* Ba2MnO4 (I4/mmm), at 300 K: r2SCAN+U median group speed of heat-carrying modes in the direction of poorest heat conduction 2.2 km/s, median relaxation time of heat-carrying phonons along the lowest-κ direction 11 ps
* orthorhombic gold(III) oxide (Fdd2): r²SCAN gravimetric heat capacity at constant volume (298 K) 0.214 J g⁻¹ K⁻¹
* hexagonal boron nitride (P-6m2), mobile electrons: r2SCAN with spin–orbit coupling Seebeck coefficient S at T = 600 K and doping concentration 1e+18 cm⁻³ -748 μV/K, Seebeck coefficient S at T = 600 K and doping concentration 1e+19 cm⁻³ -550 μV/K, Seebeck coefficient S at T = 600 K and doping concentration 1e+20 cm⁻³ -353 μV/K, Seebeck coefficient S at T = 600 K and doping concentration 1e+21 cm⁻³ -169 μV/K
* ZnBeO2 (I-42d), holes: r2SCAN with spin–orbit coupling peak thermoelectric power factor per relaxation time at room temperature 23 ×10¹⁰ W/(m K² s), peak thermoelectric power factor per relaxation time at 600 K 49 ×10¹⁰ W/(m K² s), peak thermoelectric power factor per relaxation time at 900 K 60 ×10¹⁰ W/(m K² s)